crystal; symmetry; case; functional; remark; nearest-neighbour distance d_NN of Sc (neighbour: O), charge +3 [Å]; off-center displacement of Sc (charge state +3) [Å]; nearest-neighbour distance d_NN of Sc (neighbour: O), charge +2 [Å]; off-center displacement of Sc (charge state +2) [Å]; nearest-neighbour distance d_NN of Sc (neighbour: O), charge -1 [Å]; off-center displacement of Sc (charge state -1) [Å]
tetragonal ZrSiO₄; I4₁/amd; Sc_Si center; r2SCAN; this charge state isn't settled; 1.89; 1.70; 1.90; 1.39; 1.89; 0.00